First-principles data

Within RPA@r²SCAN, AlIrRuZr in F-43m, No. 216 is found to have a formation enthalpy of -0.93 eV/atom.
Re3S3SeTe2 in Cm, No. 8 was studied in rVV10, where its formation enthalpy equals -0.15 eV/atom.
Within HSE, Cd3ZnHg2Se6 in P1, No. 1 is found to have a formation enthalpy of -0.63 eV/atom.
PbCoFeTa in F-43m, No. 216 was studied in HSE, where its formation enthalpy equals 0.29 eV/atom.